Calculated properties

Q: What does r²SCAN+rVV10 give for Br-exchanged β-Si$_3$N$_4$(10-10) (initially 4.5 NH$_2$ and 4.5 NH per nm², 3.0 NH$_2$ per nm² replaced by Br) (simulation cell with a 1.32 nm² cross-section parallel to the surface)?
A: The mean net atomic charge (Bader) before modification, surface Si that gains 1 added Br neighbors is 3.21 e, the final-state mean Bader charge of surface silicon bonded to 1 added Br is 3.10 e, the d$_{bb}$(Si–N), mean over intact back bonds, before modification, surface Si bonded to 1 added Br is 1.733 angstrom and the mean Si–N back-bond length after modification, intact back bonds of surface Si bonded to 1 added Br is 1.725 angstrom.

Q: What does r²SCAN+rVV10 give for the 4H-SiC(0001) surface with every top-layer Si capped by one H, after 6.1 H per nm² are exchanged for Br (simulation cell with a 0.98 nm² cross-section parallel to the surface) (remark: on the hexagonally stacked one of this polytype's two terraces)?
A: The mean net atomic charge (Bader) before modification, surface Si that gains 1 added Br neighbors is 2.87 e, the final-state mean Bader charge of surface silicon bonded to 1 added Br is 2.85 e, the d$_{bb}$(Si–C), mean over intact back bonds, before modification, surface Si bonded to 1 added Br is 1.879 angstrom and the mean Si–C back-bond length after modification, intact back bonds of surface Si bonded to 1 added Br is 1.875 angstrom.